First-principles data

Crystal, Case, Method, Remark, Result
amorphous In-Zn mixed oxide with a molar In-to-Zn ratio of 1:1, "O atom (neighbours Zn at 2.03 Å (which has 4 O), In at 2.12 Å (6 O), In at 2.12 Å (5 O), In at 2.54 Å (5 O)), no defects, quench #5, broadening = 1 eV, energy calibrated to expt. ZnO peak", r2SCAN with a full core hole, such values missed their lab check; a learned potential made the glass, leading-edge position of the O K-edge XAS at σ_abs = 0.25 Mb 531.37 eV; O K-edge XAS centroid (528–548 eV) 538.46 eV; position of the 1st of 3 absorption peaks at the O K edge 533.5 eV; O K-edge absorption peak energy (2nd of 3 peaks) 537.8 eV; energy of the 3rd of 3 peaks in the O K-edge XAS spectrum 542.3 eV
amorphous Ga-Zn mixed oxide with a molar Ga-to-Zn ratio of 2:1, "O atom (neighbours Ga at 1.83 Å (which has 4 O), Ga at 1.88 Å (4 O), Zn at 2.06 Å (4 O); 2.06 Å from the defect) at an O vacancy (charge +2; the missing O was bonded to 3 Ga; nearest metals Ga at 2.1 Å, Ga at 2.1 Å, Ga at 2.6 Å, Ga at 2.8 Å and Zn at 2.9 Å), 1 eV broadening applied, energy calibrant: measured ZnO peak", LAK with a full core hole on r2SCAN geometries, such values missed their lab check; a learned potential made the glass, leading-edge position of the O K-edge XAS at σ_abs = 0.25 Mb 532.38 eV; O K-edge XAS centroid (528–548 eV) 538.36 eV; position of the 1st of 2 absorption peaks at the O K edge 534.1 eV; O K-edge absorption peak energy (2nd of 2 peaks) 537.4 eV
amorphous In-Zn mixed oxide with a molar In-to-Zn ratio of 5:1, "O atom (neighbours Zn at 1.96 Å (which has 4 O), In at 2.11 Å (5 O), In at 2.19 Å (6 O), In at 2.22 Å (6 O)), no defects, quench #3, broadening = 1 eV, energy calibrated to expt. ZnO peak", LAK with a full core hole on r2SCAN geometries, such values missed their lab check; a learned potential made the glass, leading-edge position of the O K-edge XAS at σ_abs = 0.25 Mb 532.03 eV; O K-edge XAS centroid (528–548 eV) 538.26 eV; position of the 1st of 2 absorption peaks at the O K edge 534.3 eV; O K-edge absorption peak energy (2nd of 2 peaks) 538.6 eV
a-In–Ga–Zn–O with cation ratio In:Ga:Zn = 2:3:1, "O atom (neighbours Ga at 1.90 Å (which has 5 O), Ga at 1.99 Å (5 O), In at 2.22 Å (6 O), In at 2.37 Å (6 O)), no defects, quench #2, broadening = 1 eV, energy calibrated to expt. ZnO peak", r2SCAN with a full core hole, such values missed their lab check; a learned potential made the glass, leading-edge position of the O K-edge XAS at σ_abs = 0.25 Mb 532.63 eV; O K-edge XAS centroid (528–548 eV) 538.69 eV; position of the 1st of 3 absorption peaks at the O K edge 534.1 eV; O K-edge absorption peak energy (2nd of 3 peaks) 538.4 eV; energy of the 3rd of 3 peaks in the O K-edge XAS spectrum 543.2 eV
underdense amorphous InGaZnO₄ of density 4.75 g/cm³, "O atom (neighbours Ga at 1.94 Å (which has 4 O), Zn at 2.00 Å (4 O), In at 2.17 Å (5 O), In at 2.25 Å (5 O); 1.8 Å from the defect) at an O vacancy (charge +2; the missing O was bonded to 2 In and 1 Ga; nearest metals Ga at 1.7 Å, In at 2.5 Å, In at 2.7 Å, Zn at 3.1 Å and In at 3.4 Å), 1 eV broadening applied, energy calibrant: measured ZnO peak", LAK with a full core hole on r2SCAN geometries, such values missed their lab check; a learned potential made the glass, leading-edge position of the O K-edge XAS at σ_abs = 0.25 Mb 531.95 eV; O K-edge XAS centroid (528–548 eV) 538.54 eV; position of the 1st of 3 absorption peaks at the O K edge 534.1 eV; O K-edge absorption peak energy (2nd of 3 peaks) 537.7 eV; energy of the 3rd of 3 peaks in the O K-edge XAS spectrum 546.5 eV
amorphous In-Ga-Zn oxide (In:Ga:Zn = 3:2:1), "O atom (neighbours In at 2.09 Å (which has 6 O), In at 2.12 Å (6 O), In at 2.32 Å (6 O), In at 2.33 Å (5 O)), defect-free, quenched sample 8, 1 eV broadening, energy scale calibrated to ZnO's measured peak", r2SCAN with a full core hole, such values missed their lab check; a learned potential made the glass, leading-edge position of the O K-edge XAS at σ_abs = 0.25 Mb 531.40 eV; O K-edge XAS centroid (528–548 eV) 538.13 eV; position of the 1st of 3 absorption peaks at the O K edge 533.3 eV; O K-edge absorption peak energy (2nd of 3 peaks) 538.7 eV; energy of the 3rd of 3 peaks in the O K-edge XAS spectrum 544.1 eV
a-In–Ga–Zn–O with cation ratio In:Ga:Zn = 2:1:2, "O atom (neighbours In at 2.06 Å (which has 6 O), In at 2.08 Å (4 O), In at 2.16 Å (5 O)), no defects, quench #7, broadening = 1 eV, energy calibrated to expt. ZnO peak", LAK with a full core hole on r2SCAN geometries, such values missed their lab check; a learned potential made the glass, leading-edge position of the O K-edge XAS at σ_abs = 0.25 Mb 531.26 eV; O K-edge XAS centroid (528–548 eV) 538.19 eV; position of the 1st of 3 absorption peaks at the O K edge 532.7 eV; O K-edge absorption peak energy (2nd of 3 peaks) 535.8 eV; energy of the 3rd of 3 peaks in the O K-edge XAS spectrum 539.7 eV
a-In–Ga–Zn–O with cation ratio In:Ga:Zn = 1:3:2, "O atom (neighbours Ga at 1.83 Å (which has 4 O), Zn at 2.03 Å (5 O), In at 2.14 Å (5 O)), no defects, quench #6, broadening = 1 eV, energy calibrated to expt. ZnO peak", r2SCAN with half a core hole, such values missed their lab check; a learned potential made the glass, "leading-edge position of the O K-edge XAS at σ_abs = 0.25 Mb 531.46 eV; O K-edge XAS centroid (528–548 eV) 538.59 eV; position of the 1st of 4 absorption peaks at the O K edge 533.6 eV; O K-edge absorption peak energy (2nd of 4 peaks) 535.1 eV; energy of the 3rd of 4 peaks in the O K-edge XAS spectrum 536.8 eV; X-ray absorption peak energy Ep (O K edge, 4th of 4 peaks) 541.1 eV"
Ga₂O₃ in the amorphous state, "O atom (neighbours Ga at 1.85 Å (which has 4 O), Ga at 1.87 Å (4 O), Ga at 1.95 Å (5 O); 3.12 Å from the defect) at an O vacancy (charge 0; the missing O was bonded to 3 Ga; nearest metals Ga at 1.6 Å, Ga at 1.7 Å, Ga at 1.8 Å, Ga at 3.2 Å and Ga at 3.4 Å), 1 eV broadening applied, energy calibrant: measured ZnO peak", r2SCAN with a full core hole, such values missed their lab check; a learned potential made the glass, "leading-edge position of the O K-edge XAS at σ_abs = 0.25 Mb 532.66 eV; O K-edge XAS centroid (528–548 eV) 539.13 eV; position of the 1st of 4 absorption peaks at the O K edge 534.3 eV; O K-edge absorption peak energy (2nd of 4 peaks) 536.6 eV; energy of the 3rd of 4 peaks in the O K-edge XAS spectrum 540.1 eV; X-ray absorption peak energy Ep (O K edge, 4th of 4 peaks) 546.3 eV"
amorphous In-Ga mixed oxide with a molar In-to-Ga ratio of 1:5, "O atom (neighbours Ga at 1.86 Å (which has 4 O), Ga at 1.87 Å (4 O), Ga at 1.89 Å (4 O)), no defects, quench #5, broadening = 1 eV, energy calibrated to expt. ZnO peak", r2SCAN with half a core hole, such values missed their lab check; a learned potential made the glass, "leading-edge position of the O K-edge XAS at σ_abs = 0.25 Mb 533.33 eV; O K-edge XAS centroid (528–548 eV) 539.52 eV; position of the 1st of 4 absorption peaks at the O K edge 535.2 eV; O K-edge absorption peak energy (2nd of 4 peaks) 537.2 eV; energy of the 3rd of 4 peaks in the O K-edge XAS spectrum 540.2 eV; X-ray absorption peak energy Ep (O K edge, 4th of 4 peaks) 546.9 eV"
amorphous In-Ga mixed oxide with a molar In-to-Ga ratio of 3:1, "O atom (neighbours In at 2.05 Å (which has 4 O), In at 2.14 Å (6 O), In at 2.22 Å (6 O), In at 2.51 Å (6 O)), no defects, quench #7, broadening = 1 eV, energy calibrated to expt. ZnO peak", r2SCAN with a full core hole, such values missed their lab check; a learned potential made the glass, leading-edge position of the O K-edge XAS at σ_abs = 0.25 Mb 531.51 eV; O K-edge XAS centroid (528–548 eV) 537.89 eV; position of the 1st of 3 absorption peaks at the O K edge 533.9 eV; O K-edge absorption peak energy (2nd of 3 peaks) 537.2 eV; energy of the 3rd of 3 peaks in the O K-edge XAS spectrum 541.0 eV
a-In–Ga–Zn–O with cation ratio In:Ga:Zn = 2:1:3, "O atom (neighbours Zn at 1.93 Å (which has 4 O), Zn at 1.96 Å (4 O), Zn at 2.00 Å (4 O), In at 2.29 Å (5 O); 2.48 Å from the defect) at an O vacancy (charge +2; the missing O was bonded to 1 In, 1 Ga and 2 Zn; nearest metals Zn at 2.1 Å, Zn at 2.1 Å, In at 2.4 Å, Ga at 2.6 Å and In at 3.0 Å), 1 eV broadening applied, energy calibrant: measured ZnO peak", r2SCAN with a full core hole, such values missed their lab check; a learned potential made the glass, leading-edge position of the O K-edge XAS at σ_abs = 0.25 Mb 531.91 eV; O K-edge XAS centroid (528–548 eV) 538.66 eV; position of the 1st of 2 absorption peaks at the O K edge 535.4 eV; O K-edge absorption peak energy (2nd of 2 peaks) 540.6 eV